1. ordered Li4Sn0.5Si0.5 in #160: DFT (r2SCAN) volume 16.9 Å³ per atom
2. Ba2Cd(BO3)2 in #12: DFT (r2SCAN) formation energy -2.69 eV per atom
3. AcAuAl2 in Cmcm: DFT (r2SCAN) density 8.37 g/cm³, energy above competing phases 88 meV/atom, cohesive energy 4.16 eV/atom, states at Fermi level 0.31 per eV per atom
4. Sc2Ni2Ge in #71: DFT (r2SCAN) magnetic moment 0.00 μB per atom